cubic ZnTe, antimony replacing tellurium by hybrid DFT (HSE06) (remark: spin-orbit coupling matters here, and is left out; not converged with the cell's size; not checked against measurements) => (0/-) acceptor level above the valence band 0.46 eV, (0/-) acceptor level below the conduction band 1.86 eV
gaseous IrF3Cl⁻, triplet, anion of: chlorotrifluoroiridium by ωB97M-V//ωB97X-D3(BJ) (remark: the singlet is spin-contaminated, so the true gap is probably about twice this) => ΔE$_{elec}$(singlet − triplet) 0.37 eV
monoclinic HfO$_{2}$, vanadium replacing hafnium, defect charge of +1 by hybrid DFT (HSE06) => V self-force constant along the softest principal axis 21.6 eV/Å², on-site IFC of V (intermediate axis) 26.0 eV/Å², V self-force constant along the stiffest principal axis 34.8 eV/Å²
the reaction C2H4* → CH2CH* + H* on Si-terminated Mo3Si(110) by RPBE//rev-vdW-DF2 => E$_{a}$ from the adsorbed reactant 0.78 eV, transition-state energy referenced to the vapour-phase reactant 0.63 eV
reaction MoH2Cp2* → MoH2(cyclo[CCHCHCHCH])(Cp)* + H* on Mo(321) by RPBE//rev-vdW-DF2 (remark: this method puts whole depositions too far uphill) => ΔE of reaction with adsorbates at infinite separation -0.88 eV
Hf adatom on a freestanding 2H-WS$_{2}$ monolayer by r2SCAN+rVV10 (remark: such values missed their lab check) => (2+/+) double donor level above the valence band -0.33 eV, (2+/+) double donor level below the conduction band 2.30 eV, position of the +2/+1 defect transition level relative to E$_{vac}$ -6.28 eV
crystalline InF$_{3}$ (space group R-3c), etch reaction InF3(s) + CH4(g) → InF2(CH3)(g) + HF(g) by rev-vdW-DF2//r2SCAN+rVV10 (remark: only r2SCAN+rVV10 has a lab check's verdict) => ΔE$_{rxn}$ per atom removed (overall reaction) 3.27 eV
InGaZnO$_{4}$ (amorphous, quench rate = 270 K/ps), metal with the most spin at an O vacancy (charge +1) by HSE06 on r2SCAN geometries (remark: not checked against measurements; a learned potential made the glass; this method's Ga and In couplings were 30 to 70% too small in two measured radicals; the isotropic part lacks core polarization; such forms are almost never the stable ones; some sites may ionize in a larger cell; some sites aren't minima in HSE06; some sites ionize in HSE06) => isotropic ⁶⁹Ga hyperfine coupling (mean over 12 sites where that is Ga) 1591 MHz, isotropic ⁶⁹Ga hyperfine coupling (lowest of 12 sites where that is Ga) 872 MHz, isotropic ⁶⁹Ga hyperfine coupling (highest of 12 sites where that is Ga) 3028 MHz, scatter (1σ) of the isotropic ⁶⁹Ga hyperfine coupling (over 12 sites where that is Ga) 643 MHz
amorphous indium gallium zinc oxide (In:Ga:Zn = 10:1:1 in atomic ratio) with interstitial hydrogen, 22 sites able to capture electrons sampled, E$_{F}$ − E$_{CBM}$ = 0 by HSE06 (relaxed in HSE06) (remark: a learned potential made the glass) => percentage of sites favoring the +1 charge state energetically 100 %
interfacial Ru in the Cu(111)/Ta-TaN(0001) coincidence interface (Ta-terminated TaN, WC structure type), site of lowest segregation energy, one solute atom per 0.66 nm², near-coincidence match of 4:3 surface cells, in-plane rotation 30°, misfit accommodated by straining TaN -0.6% and -0.6% by DFT (r2SCAN) (remark: an idealized interface, with no sites tried inside the TaN) => minimum Ru-Cu distance from the solute 2.43 Å, minimum Ru-Ta distance from the solute 2.44 Å, Bader charge of the Ru solute -0.62 e, Ru solute Voronoi volume 13.1 Å3
gas-phase reaction AgCl(CO) → AgCl + CO by PBE0-D3(BJ) (remark: not checked against measurements) => DH_298 (bond dissociation enthalpy) 114.4 kJ/mol, molar reaction entropy Δ_rS_m at 298 K and 1 bar 142 J/(mol K)
tetragonal (P42/nmc) Hf$_{0.5}$Zr$_{0.5}$O$_{2}$:La with La at a cation-site fraction of 6.25% and compensating V_O at an O-site fraction of 1.56%, polar-phase (111) in-plane lattice, ε$_{∥}$ = +2%, this phase in its lowest-energy epitaxial orientation, single quasirandom Hf$_{15}$Zr$_{15}$La$_{2}$O$_{63}$ supercell by r2SCAN+rVV10 (remark: the tetragonal cell is distorted, and is tetragonal only on average) => density 7.989 g cm⁻³, effective polar-mode frequency 217 cm⁻¹
the reaction CNH* → NH* + C* on N-terminated ε-TaN(10-11) by harmonic transition-state theory on rev-vdW-DF2 (remark: this method missed its lab check on barriers) => lg(k$_{fwd}$/s⁻¹) at 200 °C -1.7, lg(k$_{fwd}$/s⁻¹) at 300 °C 0.9, lg(k$_{fwd}$/s⁻¹) at 400 °C 2.8, log10 of the site-normalized backward rate constant in s⁻¹ at unit coverages, 300 °C -3.9
gas-phase silylation Nb((CH3)3CN)(N(CH3)2)3 + Si2H6 → Nb((CH3)3CN)(N(CH3)2)2(SiH3) + SiH3N(CH3)2 by PW6B95-D3(BJ)//ωB97X-D3(BJ) (remark: not checked against measurements) => Δ$_{r}$H(298 K) 24.0 kJ/mol
second intermediate in the aqueous oxidation of the Si-Si bond of Si(SiH3)3-SiH3 (a cluster model of silicon) by HO2⁻, 3 further explicit waters, etchant at 1 mol/L, multistep oxidation; at this point: with the bond broken and nothing in its place by ωB97M-V/SMD//B3LYP-D4 => partial charge on the central Si from IAO population analysis -0.53 e, IAO partial charge of the leaving silicon atom 1.01 e
amorphous Al2SiO5, reaction Si-O + H2O → Si-OH + H-O of one molecule with one Si-O bond, at one 1.57 Å bond picked for a low transition state, with the attacked Si bonded to 4 O, and the leaving O to 1 Si and 1 Al at an angle of 147° to the bond by PBE0-D3(BJ) on r2SCAN+rVV10 geometries (remark: barely checked against measurements; a learned potential made the glass; other bonds change too; probably about 0.2 eV too low, to judge by coupled cluster on molecules; the search is unsure in glasses with a metal; the attacked bond doesn't fully break) => reaction barrier measured from the free molecule and the empty glass -0.19 eV